* amorphous HfO2 with 6.7 OH per nm², surface Hf atom (bonded to 7 O; 2.6 Å below the adsorbate-free surface's top heavy atom) beside intact adsorbed Hf(NMe2)4, coverage 0.84 per nm²: HSE06 ΔSCF on r²SCAN+rVV10 geometries (remark: its lab check passed, but had no case like this; one small patch, and a learned potential made the glass; at best metastable, as a reacted form is lower; a bond of the surface opens; less sure for a transition metal in a compound) core-level Hf 4f7/2 binding-energy shift (relative to the substrate's own line) 0.64 eV